Simulation summary

At the evGW@r2SCAN level, arsenopyrite-type IrN2 shows a calculated widest band gap in the vicinity of the Fermi level of 1.037 eV and a calculated gap between the highest occupied and lowest unoccupied levels of 1.037 eV. At the rev-vdW-DF2 level, a neutral germanium monovacancy in half-Heusler NbIrGe (48-atom cell) (remark: doubtful: the moment doesn't fit the electron count, so bands are partly filled on this k-mesh) shows a calculated widest band gap in the vicinity of the Fermi level of 0.235 eV and a calculated gap between the highest occupied and lowest unoccupied levels of 0.000 eV. According to HSE06+D3(BJ), a lutetium substitutional on hafnium (site 1 of 2) in HfSnS4 (space group P3m1) (1 in 6) (remark: doubtful: the k-mesh, or the interpolation on it, may be too coarse) has a calculated widest band gap in the vicinity of the Fermi level of 1.661 eV. According to DD-RSH-CAM, Cu substituting for Ag in CaAg2O4 (space group I41/a) (1 in 8) has a calculated widest band gap in the vicinity of the Fermi level of 3.103 eV and a calculated gap between the highest occupied and lowest unoccupied levels of 3.103 eV. At the EV93 level, a neutral zinc monovacancy (site 1 of 3) in Zn6S5Se (space group P31m) (36-atom cell) shows a calculated widest band gap in the vicinity of the Fermi level of 2.823 eV and a calculated gap between the highest occupied and lowest unoccupied levels of 0.000 eV. According to r2SCAN, CaSe2O5 (space group C2/c) has a calculated widest band gap in the vicinity of the Fermi level of 3.942 eV and a calculated gap between the highest occupied and lowest unoccupied levels of 3.942 eV. At the HSE06 level, BeTe (space group F-43m) shows a calculated widest band gap in the vicinity of the Fermi level of 2.758 eV and a calculated gap between the highest occupied and lowest unoccupied levels of 2.758 eV. In the lab, it shows a band gap of 2.8 eV (zinc blende, 300 K, indirect, optical reflection). At the WC level, a neutral titanium-on-germanium antisite in TiGeO4 (space group P2_12_12) (24-atom cell) shows a calculated widest band gap in the vicinity of the Fermi level of 2.209 eV and a calculated gap between the highest occupied and lowest unoccupied levels of 2.209 eV. At the TASK level, a neutral selenium monovacancy in MgZn2SSe2 (space group I-4m2) (54-atom cell) shows a calculated widest band gap in the vicinity of the Fermi level of 2.203 eV and a calculated gap between the highest occupied and lowest unoccupied levels of 2.203 eV. According to SCAN0, ilmenite NiTiO3 (space group R-3) has a calculated widest band gap in the vicinity of the Fermi level of 5.297 eV, a calculated gap between the highest occupied and lowest unoccupied levels of 5.297 eV and a largest on-site spin moment of 1.763 μB. Experimentally, NiTiO3 (R-3) has an ordered moment of 2.2 μB (trigonal, for Ni, 4.2 K). According to r2SCAN, a cobalt substitutional on copper in wurtz-stannite Cu2MnSiSe4 (1 in 8) has a calculated widest band gap in the vicinity of the Fermi level of 0.749 eV and a calculated gap between the highest occupied and lowest unoccupied levels of 0.749 eV. At the HSE06 level, H substituting for O (next to 1 In and 2 Ta) in wolframite InTaO4 (space group P2/c) (3.12% H) shows a calculated widest band gap in the vicinity of the Fermi level of 4.163 eV, a calculated gap between the highest occupied and lowest unoccupied levels of 0.831 eV, a net spin magnetization integrated over the cell of 1 μB and a largest on-site spin moment of 0.149 μB.